Computed values

At the r2SCAN+DMFT at 600 K level, Ga$_2$V$_4$O$_9$ in P$\bar{3}$c1 (double counting: following, kelvin: 600) shows a magnetic ions' share of the states at the poorer edge of the gap by DMFT, taken as 0 if there is no gap or a wide band sets it of 88 %.